Simulation summary

formula, space group, system, theory, G0W0 quasiparticle lifetime of electrons 2 eV above the Fermi level [fs], inelastic mean free path (IMFP) of 2 eV electrons from G₀W₀ [nm], quasihole lifetime at 2 eV from one-shot GW [fs], hole IMFP at 2 eV (G0W0) [nm], inelastic mean free path (IMFP) of 5 eV electrons from G₀W₀ [nm]
FePtAl₂, No. 225, start: r²SCAN, G0W0 from r2SCAN, 5.5, 1.4, 2.4, 0.5, 2.0